{"compound": "Ca1 Cl6 Pa1", "space_group": "R3̄", "method": "r²SCAN+rVV10", "net magnetic moment μ [Bohr magnetons per atom]": 0.1}
{"compound": "Na2InNpCl6", "space_group": "R3", "method": "r²SCAN+rVV10", "net magnetic moment μ [Bohr magnetons per atom]": 0.4}
{"compound": "Mg2 Mo1 O4", "space_group": "P4₁22", "method": "r²SCAN+U", "net magnetic moment μ [Bohr magnetons per atom]": 0.0}
{"compound": "F7 Ge1 Yb1", "space_group": "P2₁", "method": "DFT (r2SCAN)", "net magnetic moment μ [Bohr magnetons per atom]": 0.1}
{"compound": "Ag1 F6 Ru1", "space_group": "F4̄3m", "method": "DFT (r2SCAN)", "net magnetic moment μ [Bohr magnetons per atom]": 0.0}
{"compound": "CoPtBe2", "space_group": "Fm-3m", "method": "DFT (r2SCAN)", "net magnetic moment μ [Bohr magnetons per atom]": 0.0}
{"compound": "C₁₂H₂₄Ca₂CoN₆O₂₄", "space_group": "P1̄", "method": "r²SCAN+U+rVV10", "net magnetic moment μ [Bohr magnetons per atom]": 0.0}
{"compound": "Cr4 O24 P7", "space_group": "P1̄", "method": "r²SCAN+U", "net magnetic moment μ [Bohr magnetons per atom]": 0.3}
{"compound": "Al1 Ni1 Ta1", "space_group": "Imma", "method": "DFT (r2SCAN)", "net magnetic moment μ [Bohr magnetons per atom]": 0.1}
{"compound": "Ga1 La2 Ni9", "space_group": "Cmmm", "method": "DFT (r2SCAN)", "net magnetic moment μ [Bohr magnetons per atom]": 0.1}
{"compound": "Rb4CoO4", "space_group": "P-1", "method": "r²SCAN+U", "net magnetic moment μ [Bohr magnetons per atom]": 0.0}
{"compound": "Al2 Nb1 Ti9", "space_group": "P4/mmm", "method": "DFT (r2SCAN)", "net magnetic moment μ [Bohr magnetons per atom]": 0.0}
{"compound": "Se3 Th2", "space_group": "Pnma", "method": "r²SCAN+rVV10", "net magnetic moment μ [Bohr magnetons per atom]": 0.1}
{"compound": "ScMn2Sn2", "space_group": "I4/mmm", "method": "DFT (r2SCAN)", "net magnetic moment μ [Bohr magnetons per atom]": 1.5}
{"compound": "Ag1 Ba1 F6 Mg1", "space_group": "C2/m", "method": "DFT (r2SCAN)", "net magnetic moment μ [Bohr magnetons per atom]": 0.0}
{"compound": "C5 Fe3 La4", "space_group": "C2/m", "method": "DFT (r2SCAN)", "net magnetic moment μ [Bohr magnetons per atom]": 0.0}